Computed values

Within r2SCAN meta-GGA, Gd₅Y₃O₁₂ [I2₁2₁2₁, #24] is found to have a compression modulus of 144 GPa.
NaCl-type BaO was studied in r²SCAN, at 300 K with vibrations, where its phonon-corrected volume V at room temperature from the r2SCAN meta-GGA equals 21.62 Å3/atom.